Calculated properties

r²SCAN+U predicts that CaMnTc2O6 in P42/nmc, tetragonal has a net magnetic moment of 0.0 μB per atom.
DFT (r2SCAN) gives Ti3CrCo4Si4 in P-62m, hexagonal (remark: the magnetic order is undecided) a net magnetic moment of 0.1 μB per atom.